DFT results

| Crystal | Theory | Result |
|---|---|---|
| molybdenum (100)/Pd₂B (010) interface | r²SCAN+rVV10 | work of separation W_sep 3.81 J/m2; shortest distance across the interface 2.30 Å; Φ(Mo) − Φ(Pd₂B) -0.712 eV |
| I4/mmm CaO2(001) on I4/mcm KInTe2(211) | r²SCAN+rVV10 | work of separation W_sep 0.350 J/m2; shortest distance across the interface 2.67 Å; interface dipole potential -0.104 eV |
| barium oxide (100)/silicon disulfide (010) interface | r²SCAN+rVV10 | work of separation W_sep 0.223 J/m2; shortest distance across the interface 3.57 Å; interface dipole potential -0.116 eV |
| hexagonal molybdenum disulfide (0001)/GST124 (0001) interface | r²SCAN+rVV10 | work of separation W_sep 0.277 J/m2; shortest distance across the interface 3.53 Å; interface dipole potential 0.148 eV |